When the gas-phase TaH(CH$_{3}$)$_{2}$Cl$_{2}$ + AlH$_{3}$ ligand-exchange product complex before dissociation into TaH$_{2}$(CH$_{3}$)Cl$_{2}$ and AlH$_{2}$(CH$_{3}$) (spin singlet) is calculated with ωB97X-D3(BJ), the S − ΣS(free reactants) at 298 K, 1 bar is -157.2 J/(mol K), the additional inter-reactant Ta–Al bond distance is 2.80 Å, the bond order (Mayer) of the additional Ta···Al bonding interaction between the reactants is 0.39, the additional inter-reactant Ta–H bond distance is 1.90 Å, the bond order (Mayer) of the additional Ta···H bonding interaction between the reactants is 0.50 and the sum of Hirshfeld charges on the atoms of the first reactant is -0.10 e. When the pre-reactive complex for the protonolysis reaction Ga(CH$_{3}$)$_{3}$ + CH$_{3}$SH → Ga(CH$_{3}$S)(CH$_{3}$)$_{2}$ + CH$_{4}$ in the gas phase (spin singlet) is calculated with ωB97X-D3(BJ), the S − ΣS(free reactants) at 298 K, 1 bar is -148.8 J/(mol K) and the sum of Hirshfeld charges on the atoms of the first reactant is -0.25 e. When the initial complex of Si(CH$_{3}$)(OCH$_{3}$)$_{3}$ with Al(CH$_{3}$)$_{3}$ on the gas-phase ligand-exchange pathway to Si(CH$_{3}$)$_{2}$(OCH$_{3}$)$_{2}$ + Al(CH$_{3}$O)(CH$_{3}$)$_{2}$ (spin singlet) is calculated with ωB97X-D3(BJ), the S − ΣS(free reactants) at 298 K, 1 bar is -188.5 J/(mol K) and the sum of Hirshfeld charges on the atoms of the first reactant is 0.30 e. We ran ωB97X-D3(BJ) on the PtF$_{6}$·HN(CH$_{3}$)$_{2}$ adduct preceding gas-phase protolysis to Pt(N(CH$_{3}$)$_{2}$)F$_{5}$ and HF (spin multiplicity 3) and found that its S − ΣS(free reactants) at 298 K, 1 bar is -119.0 J/(mol K), its sum of Hirshfeld charges on the atoms of the first reactant is -0.67 e and its net spin population on the first reactant fragment is 1.01.